Task: estimate the PBE0-D3(BJ) result for the gas-phase reaction WF2(OH)4 → WF(OH)4 + F.
Answer: W-F distance to the leaving ligand in the reactant 1.893 Å, total Wiberg-Mayer bond order to the leaving ligand 0.67, relaxed force constant of the bond that breaks 316 N/m, Bader charge on the leaving ligand in the reactant -0.67 e and electronic dissociation energy to unrelaxed fragments 552 kJ/mol